{"compound": "amorphous In-Ga-Zn oxide (In:Ga:Zn = 1:2:1)", "system": "Zn atom (bonded to 4 O; 3.41 Å from the defect) at an O vacancy (charge +2; the missing O was bonded to 1 In and 2 Ga; nearest metals In at 1.8 Å, Ga at 2.1 Å, Ga at 2.9 Å, Zn at 3.2 Å and Ga at 3.3 Å)", "method": "LAK on r2SCAN geometries", "remark": "such values missed their lab check; a learned potential made the glass", "⁶⁷Zn quadrupole coupling constant (C_Q) [MHz]": 17.1}
{"compound": "IGZO", "space_group": "R3m", "system": "sulfur-on-oxygen substitution (SO), ordered model, O site with 1 Ga and 3 Zn nearest neighbors, neutral defect density 1e20 cm⁻³", "method": "HSE06 (partly with r2SCAN force constants) + T-matrix and Boltzmann transport", "remark": "the same calculation in r2SCAN missed its lab check; the real, disordered material conducts heat much less well", "mean rate of pure mass-difference scattering of phonons by defects at 0.5 THz [ns⁻¹]": 0.00029, "mean rate of pure mass-difference scattering of phonons by defects at 1 THz [ns⁻¹]": 0.0046, "mean rate of pure mass-difference scattering of phonons by defects at 1.5 THz [ns⁻¹]": 0.023, "mean rate of pure mass-difference scattering of phonons by defects at 2 THz [ns⁻¹]": 0.079, "mean rate of pure mass-difference scattering of phonons by defects at 3 THz [ns⁻¹]": 0.48, "mean rate of pure mass-difference scattering of phonons by defects at 4 THz [ns⁻¹]": 1.4}
{"compound": "•Si≡Si3 defect near the SiO2/Si(001) interface in model 3", "system": "d = 0.9 Å into Si from interface 2, ε_F at E_V of Si, vs. H2 molecules", "method": "DFT-r2SCAN", "remark": "one site in one model; not checked against measurements", "defect formation energy with the hydrogen-passivated site as the starting structure, charge +1 [eV]": 1.35, "defect formation energy with the hydrogen-passivated site as the starting structure, charge 0 [eV]": 1.05, "defect formation energy with the hydrogen-passivated site as the starting structure, charge -1 [eV]": 1.73}
{"compound": "In-Ga-Zn oxide (amorphous, 3:2:1 metal atomic ratio)", "system": "O atom (bonded to 1 In, 1 Ga and 1 Zn; 3.24 Å from the defect) at an O vacancy (charge +2; the missing O was bonded to 4 In; nearest metals In at 2.4 Å, In at 2.6 Å, In at 2.6 Å, In at 2.7 Å and Ga at 3.8 Å)", "method": "LAK on r2SCAN geometries", "remark": "such values missed their lab check; a learned potential made the glass", "¹⁷O QCC (C_Q) [MHz]": 3.56}
{"compound": "[Rh(OH)4(H2O)2]⁻ dissolved in water", "system": "six-coordinate octahedral, total spin 0", "method": "B3LYP-D4/C-PCM with no outer waters", "highest harmonic vibrational frequency [cm⁻¹]": 3790}
{"compound": "reaction Mo((CH3)3CN)2Cl2* + AlH2* → Mo((CH3)3CN)2Cl* + AlH2Cl* on Mo(110)", "method": "RPBE//rev-vdW-DF2", "remark": "this method puts whole depositions too far uphill", "reaction energy with each species adsorbed separately [eV]": -0.19}
{"compound": "α-cristobalite SiO2(101) slab with single (Q3) silanols at a coverage of 4.9 nm⁻²", "system": "N atom (in C4H12N2Si; bonded to 2 C and Si; N-C 1.45 Å, N-Si 1.69 Å) of the adsorbed product of the step O-SiH(NMe2)2* + H → O-SiH(NMe2)(NMeCH2)* + H2 (earlier: SiH(NMe2)3 binds at O-H and loses NMe2 as HNMe2), coverage 0.61 × 10¹⁴ cm⁻²", "method": "r2SCAN ΔSCF on r2SCAN+rVV10 geometries", "remark": "its lab check passed, but had no case like this; the product may have lower forms", "N 1s BE (vs. E_vac of the adsorbate-free surface, one-point calibration to experiment) [eV]": 404.12}
{"compound": "BH3 on Rh(211)", "method": "rev-vdW-DF2", "ΔZPVE on adsorption [eV]": 0.01, "q_ads (Bader) [e]": -0.10, "work function change upon adsorption at one adsorbate per 1.07 nm² [eV]": -0.02, "highest harmonic wavenumber of the adsorbate [cm⁻¹]": 1841}